DFT results

## Sr3Ir4In4 [I-43m, cubic]
r2SCAN results
reflectance dip wavelength: 480 nm
dip reflectance: 30 %

## La4PtZn3 [P4/mmm]
r2SCAN results
reflectance dip wavelength: 720 nm
dip reflectance: 58 %

## Y3Pd8Ag [R3m]
r2SCAN results
reflectance dip wavelength: 700 nm
dip reflectance: 51 %

## YRu4Sb12 [Im-3, cubic]
r2SCAN results
reflectance dip wavelength: 630 nm
dip reflectance: 47 %

## Ag4Zn5 [I4/mmm, tetragonal]
r2SCAN results
reflectance dip wavelength: 420 nm
dip reflectance: 68 %

## Y2Zn3Ga4Al [P-4m2, tetragonal]
r2SCAN results
reflectance dip wavelength: 450 nm
dip reflectance: 56 %

## HfZrMoNi [F-43m, cubic]
r2SCAN results
reflectance dip wavelength: 410 nm
dip reflectance: 44 %

## SrLaMg2 [P4/mmm]
r2SCAN results
reflectance dip wavelength: 450 nm
dip reflectance: 46 %

## Sc7Ir2Se2 [Imm2, orthorhombic]
r2SCAN results
reflectance dip wavelength: 440 nm
dip reflectance: 34 %

## La4NiAg3 [P4/mmm, tetragonal]
r2SCAN results
reflectance dip wavelength: 580 nm
dip reflectance: 50 %

## Sc3RuAl3Sn2 [P-62m]
r2SCAN results
reflectance dip wavelength: 600 nm
dip reflectance: 43 %

## Ag3Al [Imm2, orthorhombic]
r2SCAN results
reflectance dip wavelength: 530 nm
dip reflectance: 60 %

## NdAuSb2 [P4/nmm, tetragonal]
r²SCAN+rVV10 results
reflectance dip wavelength: 670 nm
dip reflectance: 52 %

## MgGaAl4 [Cmmm, orthorhombic]
r2SCAN results
reflectance dip wavelength: 700 nm
dip reflectance: 81 %

## Y5InTe4 [I4/m, tetragonal]
r²SCAN+rVV10 results
reflectance dip wavelength: 400 nm
dip reflectance: 27 %

## Ag3GeS4 [I-42m, tetragonal]
r2SCAN results
reflectance dip wavelength: 720 nm
dip reflectance: 7 %